Compound	Space group	Case	Theory	Remark	Isotropic hyperfine interaction with the ²⁹Si nucleus [MHz]	Axial component b of the ²⁹Si hyperfine tensor (A∥ = a + 2b) [MHz]
4H-SiC	P63mc	S on C's site next to vanadium (V, which isn't a vacancy) on Si's site, 4H polytype, charge +2, spin 1/2, on the quasi-cubic site of C and the quasi-cubic site of Si, about Cs symmetry, nucleus: Si with 4 C at 1.87 to 1.90 Å, 3.19 Å from the atom with the most spin, mean of 2 alike	r2SCAN on HSE06 geometries	the isotropic part lacks core polarization	-7.96	-0.55
c-Si	-	F_i-Se_Si complex, charge 0, spin 1/2, about Cs symmetry, nucleus: Si with 4 Si at 2.34 to 2.36 Å, 5.79 Å from the atom with the most spin, mean of 2 alike	DD-PBE0 on HSE06 geometries	probably depends on the cell's size; sensitive to the k-mesh; the isotropic part lacks core polarization	-15.6	-0.21